α-cristobalite SiO2(101) with 4.9 single silanols per nm², band of the antisymmetric Si-O stretch of O bonded to two Si (one mode per cell) at the reacting site before the step O-SiMe3* + ZrCl4 → O-ZrCl3* + SiMe3Cl (earlier: SiMe3(NMe2) binds at O-H and loses NMe2 as HNMe2), 1.6 nm² cell
functional: r2SCAN+rVV10
mean internuclear distance r of the bonds taking part in the stretch: 1.626 Å
Cartesian IFC between the bonded atoms in the bond direction: 25.6 eV/Å²